Computed values

When Sb substituting for Se in WMoS3Se [R3m] (under -1.5% of biaxial strain in the (0001) plane (on the ordered crystal's own axes), 1 in 4) is calculated with DFT (LDA) (remark: doubtful: the moment doesn't fit the electron count, so bands are partly filled on this k-mesh), the total magnetization of the cell is 0.606 μB and the highest spin magnetic moment among all atomic sites is 0.126 μB.